## SnPbPBr [P2/m]
PBEsol results
formation energy: -0.37 eV/atom

## Bi4TeSe [P-3m1]
r2SCAN results
remark: doubtful: it includes the strain energy of another functional's geometry
formation energy: -0.12 eV/atom

## BaSrZrSnO6 [I-4]
SCAN results
formation energy: -3.11 eV/atom

## K4Pb2P2BrCl [Immm]
SevenNet-l3i5 (machine-learned potential) results
remark: doubtful: it relaxed to a cell whose proportions differ from the given one's by over 8%
formation energy: -0.64 eV/atom